Computed values

[r2SCAN] SrTiN₂ (strontium titanium nitride) (P4/nmm), small electron polaron (remark: no self-trapped carrier was found): trapping energy = 0.00 eV
[r2SCAN] CsK₂Ho(PO₄)₂ (P-3m1), small hole polaron: trapping energy = 1.04 eV, level above valence band = 2.48 eV, distortion energy = 1.44 eV, hopping barrier = 0.30 eV
[r2SCAN] orthorhombic lanthanum rhodate, small hole polaron (remark: no self-trapped carrier was found): trapping energy = 0.00 eV
[r²SCAN+rVV10] AgInTeSe (Cc), small electron polaron (remark: no self-trapped carrier was found): trapping energy = 0.00 eV
[r²SCAN+rVV10] Ge₃TeSe₂ (P3m1), small hole polaron (remark: no self-trapped carrier was found): trapping energy = 0.00 eV
[r²SCAN+rVV10] C7H10Al3FNO12P3 (P-1), self-trapped electron: trapping energy = 0.46 eV, level below conduction band = 1.07 eV, distortion energy = 0.61 eV
[r2SCAN] ScAlTeO₆ (P-31c), small hole polaron: trapping energy = 0.75 eV, level above valence band = 1.95 eV, distortion energy = 1.20 eV, hopping barrier = 0.13 eV
[r²SCAN+rVV10] Ba₂GaGeN (P2₁/m), small electron polaron (remark: no self-trapped carrier was found): trapping energy = 0.00 eV
[r2SCAN] ZrW2O8 (P213), self-trapped electron: trapping energy = 0.49 eV, level below conduction band = 1.47 eV, distortion energy = 0.98 eV, hopping barrier = 0.21 eV
[r²SCAN+rVV10] Au(SeO₃)Cl (P-1), small electron polaron: trapping energy = 0.09 eV, level below conduction band = 0.59 eV, distortion energy = 0.50 eV, hopping barrier = 0.09 eV
[r2SCAN] SrMgB₂O₅ (P2₁/c), small hole polaron: trapping energy = 1.12 eV, level above valence band = 2.63 eV, distortion energy = 1.51 eV, hopping barrier = 0.05 eV
[r2SCAN] AlSiO₃ (P-31m), small hole polaron: trapping energy = 0.67 eV, level above valence band = 2.28 eV, distortion energy = 1.61 eV, hopping barrier = 0.67 eV
[r2SCAN] Bi₃TaO₇ (bismuth tantalum oxide) (P-1), small electron polaron: trapping energy = 0.40 eV, level below conduction band = 1.54 eV, distortion energy = 1.14 eV, hopping barrier = 0.20 eV
[r2SCAN] Hg2CdZnS4 (I-42m), self-trapped electron (remark: no self-trapped carrier was found): trapping energy = 0.00 eV
[r²SCAN+rVV10] indium formate (P6₃), small electron polaron: trapping energy = 1.42 eV, level below conduction band = 3.51 eV, distortion energy = 2.09 eV
[r2SCAN] Ca2LaNbO6 (Pc), self-trapped hole: trapping energy = 0.72 eV, level above valence band = 2.06 eV, distortion energy = 1.34 eV
[r2SCAN] erbium pyrogermanate (P4₁2₁2), small electron polaron: trapping energy = 0.24 eV, level below conduction band = 2.36 eV, distortion energy = 2.12 eV
[r²SCAN+rVV10] ordered GeSe₀.₅S₀.₅ (P2₁/m), small electron polaron (remark: no self-trapped carrier was found): trapping energy = 0.00 eV
[r²SCAN+rVV10] Ag₂CdGeTeSe₃ (Cm), small electron polaron (remark: no self-trapped carrier was found): trapping energy = 0.00 eV
[r²SCAN+rVV10] Cs₃Tb₂DyS₆ (cesium terbium dysprosium sulfide) (C2/m), small electron polaron (remark: no self-trapped carrier was found): trapping energy = 0.00 eV
[r2SCAN] ordered Ga₁.₅Al₀.₅O₃ (R-3), small electron polaron (remark: no self-trapped carrier was found): trapping energy = 0.00 eV
[r2SCAN] La4Zr3O12 (P1), self-trapped hole: trapping energy = 1.03 eV, level above valence band = 2.35 eV, distortion energy = 1.32 eV
[r2SCAN] BaZn3Sn4O12 (Im-3), self-trapped hole: trapping energy = 0.60 eV, level above valence band = 1.34 eV, distortion energy = 0.74 eV, hopping barrier = 0.22 eV
[r²SCAN+rVV10] C16H10Cl4O6Zn (P-1), self-trapped hole: trapping energy = 0.21 eV, level above valence band = 0.52 eV, distortion energy = 0.31 eV, hopping barrier = 0.21 eV
[r2SCAN] Ru-In compound RuIn₃ (P4₂/mnm), small hole polaron (remark: no self-trapped carrier was found): trapping energy = 0.00 eV
[r2SCAN] SrZnSn(PO₄)₂ (P-1), small hole polaron: trapping energy = 0.91 eV, level above valence band = 2.33 eV, distortion energy = 1.42 eV
[r2SCAN] Zn4BeS5 (I-4m2), self-trapped electron (remark: no self-trapped carrier was found): trapping energy = 0.00 eV
[r²SCAN+rVV10] C32H22F10N2O6 (P-1), self-trapped electron (remark: the carrier may be free): trapping energy = 0.39 eV, level below conduction band = 0.82 eV, distortion energy = 0.43 eV
[r²SCAN+rVV10] zinc-blende indium antimonide (F-43m), small hole polaron (remark: no self-trapped carrier was found): trapping energy = 0.00 eV
[r²SCAN+rVV10] Bi₂TeS₂ (R3m), small hole polaron (remark: no self-trapped carrier was found): trapping energy = 0.00 eV
[r2SCAN] Mg₃MoN₄ (magnesium molybdenum nitride) (Pmn2₁), small hole polaron: trapping energy = 0.11 eV, level above valence band = 0.48 eV, distortion energy = 0.37 eV
[r2SCAN] Sr₂ZnN₂ (strontium zinc nitride) (I4/mmm), small hole polaron (remark: no self-trapped carrier was found): trapping energy = 0.00 eV